First-principles data

Within B3LYP-D4/C-PCM, the first transition state in the aqueous cleavage of the Ge-O bond of Ge(OH)3-OH by acid hydrolysis with H3O⁺ (3 further explicit waters, etchant at 1 mol/L, associative path; at this point: Ge-O forms and H transfer) is found to have a germanium–oxygen separation along the bond to the leaving group of 1.875 Å, a magnitude of the unstable-mode frequency of 376 cm^-1, a forming Ge–O bond distance of 2.176 Å and an angle θ between the incipient bond and the bond to the leaving group (LG) of 176 degrees.
Within B3LYP-D4/C-PCM, the third transition state in the aqueous cleavage of the Ge-O bond of GeF3-OSi(OH)3 (a cluster model of a silicate of Ge) by HF with H3O⁺ (3 further explicit waters, etchant at 1 mol/L, its parts already together, associative path; at this point: H transfer) is found to have a germanium–oxygen separation along the bond to the leaving group of 1.948 Å and a magnitude of the unstable-mode frequency of 384 cm^-1.
the second intermediate in the aqueous cleavage of the Ge-O bond of Ge(OH)3-OSiH3 (a cluster model of SiGe's oxide) by HF (1 further explicit water, etchant at 1 mol/L, associative path; at this point: adduct) was studied in B3LYP-D4/C-PCM, where its germanium–oxygen separation along the bond to the leaving group equals 2.027 Å, its Ge–F distance to the incoming group equals 1.840 Å and its bond angle between the newly attached and departing groups equals 178 degrees.
Within ωB97X-D3(BJ), gaseous Ge(OH)(iPr-amd)⁺ (doublet, cation of: (N,N'-diisopropylacetamidinato)(hydroxo)germanium) is found to have an interatomic distance d(Ge-O) of 1.750 Å, a smallest germanium–nitrogen internuclear separation (central atom to ligand) of 1.906 Å, a longest center-to-ligand Ge–N distance of 1.914 Å, a θ(N–Ge–N) of 69 degrees, a smallest N–Ge–O bond angle of 109 degrees and a widest angle at germanium between Ge–N and Ge–O bonds of 114 degrees.
the first intermediate in the aqueous cleavage of the Ge-O bond of GeF3-OSi(OH)3 (a cluster model of a silicate of Ge) by F⁻ (3 further explicit waters, etchant at 1 mol/L, associative path; at this point: adduct) was studied in B3LYP-D4/C-PCM, where its germanium–oxygen separation along the bond to the leaving group equals 1.766 Å.
the third transition state in the aqueous cleavage of the Ge-O bond of Ge(OH)3-OSiH3 (a cluster model of SiGe's oxide) by HF (4 further explicit waters, etchant at 1 mol/L, associative path; at this point: Ge-O breaks) was studied in B3LYP-D4/C-PCM, where its germanium–oxygen separation along the bond to the leaving group equals 2.612 Å and its magnitude of the unstable-mode frequency equals 43 cm^-1.
the fourth transition state in the aqueous cleavage of the Ge-O bond of GeF3-OSiH3 (a cluster model of SiGe's oxide) by acid hydrolysis with H3O⁺ (3 further explicit waters, etchant at 1 mol/L, associative path; at this point: H transfer) was studied in B3LYP-D4/C-PCM, where its germanium–oxygen separation along the bond to the leaving group equals 1.961 Å and its magnitude of the unstable-mode frequency equals 394 cm^-1.